Computed values

Calculations on Co2PdTe6 [P-31m] with r2SCAN+rVV10 yield a L* (CIELAB colour) of 81, an a* coordinate in CIELAB color space of -2, a colour coordinate b* of 2 and a C* of 3.
With r2SCAN+rVV10, we obtain for AgAuSb4 [P2/m] a L* (CIELAB colour) of 93, an a* coordinate in CIELAB color space of 0.00, a colour coordinate b* of -1 and a C* of 1.
Calculations on MgRhSi3 [Imm2] with r2SCAN yield a L* (CIELAB colour) of 80, an a* coordinate in CIELAB color space of 3, a colour coordinate b* of 0.00 and a C* of 3.
With r2SCAN, we obtain for ScTiPt2Cu2Al2 [P-4m2] a L* (CIELAB colour) of 74, an a* coordinate in CIELAB color space of 1, a colour coordinate b* of 6 and a C* of 6.
With r2SCAN, we obtain for γ-brass Pt2Zn11 a L* (CIELAB colour) of 85, an a* coordinate in CIELAB color space of 1, a colour coordinate b* of -1 and a C* of 2.
Calculations on Zn7Ga6 [R-3m] with r2SCAN yield a L* (CIELAB colour) of 95, an a* coordinate in CIELAB color space of 0.00, a colour coordinate b* of 1 and a C* of 1.
Calculations on Y4Ni4Bi3Sb5 [P-4m2] with r2SCAN yield a L* (CIELAB colour) of 75, an a* coordinate in CIELAB color space of -3, a colour coordinate b* of -4 and a C* of 5.
With r2SCAN, we obtain for YMgRh2 [P4/mmm] a L* (CIELAB colour) of 79, an a* coordinate in CIELAB color space of 0.00, a colour coordinate b* of 13 and a C* of 13.
Calculations on Y2CoGa [Amm2] with r2SCAN yield a L* (CIELAB colour) of 79, an a* coordinate in CIELAB color space of 1, a colour coordinate b* of 6 and a C* of 6.
With r2SCAN, we obtain for Th2U2N7 [Fd-3m] a L* (CIELAB colour) of 63, an a* coordinate in CIELAB color space of -1, a colour coordinate b* of -7 and a C* of 7.
With r2SCAN, we obtain for Ti4N [Pm-3m] a L* (CIELAB colour) of 75, an a* coordinate in CIELAB color space of 6, a colour coordinate b* of -4 and a C* of 7.
With r2SCAN, we obtain for CaY3Ag4 [P4/mmm] a L* (CIELAB colour) of 69, an a* coordinate in CIELAB color space of 2, a colour coordinate b* of 3 and a C* of 4.
Calculations on Li4NiCuGa2 [P-4m2] with r2SCAN yield a L* (CIELAB colour) of 86, an a* coordinate in CIELAB color space of 0.00, a colour coordinate b* of 3 and a C* of 3.
Calculations on Fe5Zn3 [Cmmm] with r2SCAN yield a L* (CIELAB colour) of 82, an a* coordinate in CIELAB color space of -1, a colour coordinate b* of 7 and a C* of 7.
Calculations on Pd2CuSn [Pmma] with r2SCAN yield a L* (CIELAB colour) of 83, an a* coordinate in CIELAB color space of 0.00, a colour coordinate b* of 7 and a C* of 7.
With r2SCAN, we obtain for La3Al2Ge4 [C2/m] a L* (CIELAB colour) of 76, an a* coordinate in CIELAB color space of 5, a colour coordinate b* of 9 and a C* of 10.
Calculations on Y3Ag3In8 [Immm] with r2SCAN yield a L* (CIELAB colour) of 82, an a* coordinate in CIELAB color space of 1, a colour coordinate b* of -1 and a C* of 2.
With r2SCAN, we obtain for NbReSi [P-62m] a L* (CIELAB colour) of 79, an a* coordinate in CIELAB color space of -4, a colour coordinate b* of 1 and a C* of 4.
With r2SCAN, we obtain for Sr2Pt4AlGe3 [P-4m2] a L* (CIELAB colour) of 81, an a* coordinate in CIELAB color space of -1, a colour coordinate b* of 9 and a C* of 9.
With r2SCAN, we obtain for ordered Hf0.25Zr0.75Al2 [R3m] a L* (CIELAB colour) of 80, an a* coordinate in CIELAB color space of -1, a colour coordinate b* of 2 and a C* of 2.
With r2SCAN, we obtain for MgRhPtGa [F-43m] a L* (CIELAB colour) of 75, an a* coordinate in CIELAB color space of 1, a colour coordinate b* of 11 and a C* of 11.
With r2SCAN, we obtain for Sr2Cu3Au [Fmmm] a L* (CIELAB colour) of 76, an a* coordinate in CIELAB color space of 1, a colour coordinate b* of 0.00 and a C* of 2.
Calculations on TiRh3Al2 [P4/mmm] with r2SCAN yield a L* (CIELAB colour) of 70, an a* coordinate in CIELAB color space of 4, a colour coordinate b* of -2 and a C* of 5.
With r2SCAN, we obtain for Ba2Pt4SnAs3 [P-4m2] a L* (CIELAB colour) of 74, an a* coordinate in CIELAB color space of -1, a colour coordinate b* of 11 and a C* of 11.
With r2SCAN, we obtain for HfTaNi4 [Imma] a L* (CIELAB colour) of 72, an a* coordinate in CIELAB color space of 1, a colour coordinate b* of -9 and a C* of 9.
With r2SCAN, we obtain for Bi2ZrF11 [Ibam] a L* (CIELAB colour) of 22, an a* coordinate in CIELAB color space of 7, a colour coordinate b* of -5 and a C* of 9.
Calculations on Hf2Rh2Au [P4/mbm] with r2SCAN yield a L* (CIELAB colour) of 74, an a* coordinate in CIELAB color space of 0.00, a colour coordinate b* of 2 and a C* of 2.
With r2SCAN+rVV10, we obtain for La2Ge2Te [R-3m] a L* (CIELAB colour) of 72, an a* coordinate in CIELAB color space of 8, a colour coordinate b* of 8 and a C* of 11.
With r2SCAN, we obtain for BaPdGaGe2 [I-4m2] a L* (CIELAB colour) of 79, an a* coordinate in CIELAB color space of 2, a colour coordinate b* of 2 and a C* of 3.
With r2SCAN, we obtain for Pd8Au2Se [Imm2] a L* (CIELAB colour) of 81, an a* coordinate in CIELAB color space of 2, a colour coordinate b* of 3 and a C* of 3.
With r2SCAN+rVV10, we obtain for La6As2P3S [C2/m] a L* (CIELAB colour) of 62, an a* coordinate in CIELAB color space of 2, a colour coordinate b* of 1 and a C* of 2.
Calculations on Sc4MoAl3 [I4/mmm] with r2SCAN yield a L* (CIELAB colour) of 77, an a* coordinate in CIELAB color space of 2, a colour coordinate b* of -2 and a C* of 3.